Simulation summary

- an extra Ru atom in amorphous HfSiO4, charge 0, mean over cells: PBEsol on r²SCAN geometries (remark: not checked against measurements; a learned potential made the glass; an electronic state is unsure) barrier to migrate 10 Å from its lowest site 1.83 eV
- interstitial Ru in organosilicate glass (SiCOH) with a CH3/Si ratio of 2/3, charge state 0, averaged over cells: HSE06 on r²SCAN geometries (remark: not checked against measurements; the glass is a bond-switching model; a saddle is unconfirmed; a lower path may be missing; an electronic state is unsure) barrier to migrate 10 Å from its lowest site 3.46 eV
- additional indium atom in the amorphous Si₄O₅N₂ matrix, charge state +1, averaged over cells: DFT-r2SCAN (remark: not checked against measurements; a learned potential made the glass) barrier to migrate 10 Å from its lowest site 2.16 eV
- interstitial La in organosilicate glass (SiCOH), CH3/Si = 1/3, charge state +1, averaged over cells: DFT-r2SCAN (remark: not checked against measurements; the glass is a bond-switching model; a lower path may be missing) barrier to migrate 10 Å from its lowest site 3.01 eV
- an extra Pb atom in amorphous Al2O3, charge +2, mean over cells: DD-PBE0 on r²SCAN geometries (remark: not checked against measurements; a learned potential made the glass; a lower path may be missing) barrier to migrate 10 Å from its lowest site 4.55 eV
- an extra Na atom in hydrogenated amorphous silicon carbonitride (SiCN:H) with 39% H, charge +1, mean over cells: HSE06 on r²SCAN geometries (remark: not checked against measurements; the glass is a bond-switching model) barrier to migrate 10 Å from its lowest site 0.86 eV
- additional ruthenium atom in the amorphous TiO₂ matrix, charge state +4, averaged over cells: HSE06 on r²SCAN geometries (remark: not checked against measurements; a learned potential made the glass; a lower path may be missing) barrier to migrate 10 Å from its lowest site 3.25 eV
- additional copper atom in the amorphous LaAlO₃ matrix, charge state 0, averaged over cells: DFT-r2SCAN (remark: not checked against measurements; a learned potential made the glass; charge or spin leaves the guest in some cells) barrier to migrate 10 Å from its lowest site 1.52 eV